With r²SCAN, we obtain for RuNi in R-3m, no. 166 an in-plane ρ_0 × λ (⊥ c) of 4.635 10⁻¹⁶ Ω m² and a c-axis resistivity–mean free path product of 5.045 10⁻¹⁶ Ω m².